## D1a WNi4 (110) surface, thickness t = 8.0 Å
GGA-PBEsol results
work function: 4.67 eV

## NbS2 (space group P63/mmc), neutral N interstitial, 24-atom cell
r²SCAN+rVV10 results
remark: doubtful
electronic density of states near the Fermi level (within about 0.4 eV): 0.433 states/eV per atom

## monoclinic ordered Hf0.5Ti0.5SSe (space group P2/m), two-dimensional structure, N = 2 layers
PBE+D3(BJ) results
cleaving energy: 0.49 J/m2

## aluminium nitride (AlN), slab model of the (001) surface, ≈8 Å thick, Al → Ga substitution at the outermost Al sites
r²SCAN results
E_vac − E_CBM: 3.03 eV

## tetragonal zirconium(IV) oxide (ZrO2) (space group P42/nmc), (100) surface plane, thickness t = 5.4 Å
HSE06@PBE results
computed bandgap energy: 4.49 eV
experiment: bulk ZrO2 (tetragonal, P42/nmc): band gap 5.8 eV

## Zr3C2 (space group R-3c)
PET-OMAD-S (machine-learned potential) results
elastic modulus C44: 82.34 GPa

## CdI2-type iron dibromide, two-dimensional structure, N = 2 layers
r²SCAN+rVV10 results
work function: 5.24 eV

## O3-type sodium thiochromite
DFT-LDA results
net magnetic moment μ: 0.75 μB/atom

## rhombohedral La2IrAgSb2 (lanthanum iridium silver antimonide) (space group R3m)
MACE-MPA-0 (machine-learned potential) results
bulk modulus B: 66 GPa

## monoclinic ordered Zr0.25Ti0.75O2 (space group Cm), neutral O vacancy (site 2 of 8), supercell of 36 atoms
GGA-PBE results
remark: doubtful
total magnetic moment per cell: 0.237 μB
largest local spin magnetic moment μ_spin: 0.130 μB

## trigonal TaNbC (tantalum niobium carbide) (space group P3m1), neutral Ta vacancy, 27 atoms per supercell, pure elements as reference
PET-OMat-S (machine-learned potential) results
formation enthalpy: 4.30 eV

## rhombohedral TlGaTeS (space group R3m), two-dimensional structure, N = 2 layers
PBE+D3(BJ) results
Fermi-level density of states: 0.239 states/eV per atom

## Hf2SnSiO8 (space group I-4m2)
GGA-PBEsol results
lattice parameter a: 6.703 Å
c lattice constant: 6.365 Å

## gallium mononitride (GaN), (10-10) surface plane, thickness t = 8.3 Å
GGA-PBEsol results
ionization potential (IP): 5.73 eV
experiment: GaN (P63mc): ionisation energy 7.5 eV (p-type; sum of electron affinity and band gap)

## wurtzite BeTe (space group P63mc), (11-20) surface, 16.0 Å film
GGA-PBE results
mean distance to the closest neighbouring atom: 2.420 Å
slab thickness between the outermost nuclei: 14.24 Å
closest atom–atom distance: 2.362 Å

## trigonal ordered In0.5Al0.5As0.5Sb0.5 (space group P3m1), neutral As vacancy, supercell of 36 atoms
DFT-LDA results
electronic density of states near the Fermi level (within about 0.4 eV): 0.194 states/eV per atom